First-principles data

initially bare rutile TiO2(110), after replacing 3.5 O per nm² by S, reaction O(surface) + 1/2 S2(g) → S(surface) + 1/2 O2(g), A = 1.15 nm² per surface cell
functional: rev-vdW-DF2//r2SCAN+rVV10
remark: not checked against measurements; sensitive to the slab's thickness
mean reaction energy between zero coverage and this coverage: 2.23 eV

low-cristobalite SiO₂(101) carrying 4.9 single (Q³) SiOH groups per 100 Å², reaction O-ZrI3* + NH3 → O-ZrI2(NH2)* + HI (co-reactant's ligand exchange; following O-H* + ZrI4 → O-ZrI3* + HI; the grafted Zr is bonded to one O and one OH of the surface), lateral cell size 1.63 nm²
functional: r2SCAN+rVV10
zero-point correction to the barrier height measured from the adsorbed reactants: -0.29 eV
change in zero-point energy from the separated reactants to the transition state: -0.17 eV
zero-point correction to the adsorption energy of the unreacted molecule: 0.12 eV
zero-point energy correction to the reaction energy (separated reactants to separated products): -0.12 eV

AlN(101̄0) surface with each top-layer Al capped by one OH and each top-layer N by one H, band of the O-H stretch of weakly hydrogen-bonded OH bonded to Al (one mode per cell) at the reacting site after the step O-H* + HfCl4 → O-HfCl3* + HCl, A_cell = 0.9 nm²
functional: rev-vdW-DF2
remark: the product may have lower forms
mean length of the bonds involved in the stretch: 0.972 angstrom

NV₂ (No. 162), platinum replacing vanadium (Pt(V))
functional: optB86b-vdW on r2SCAN geometries
remark: not checked against measurements
solution energy of Pt relative to bulk Pt and bulk V: 3.11 eV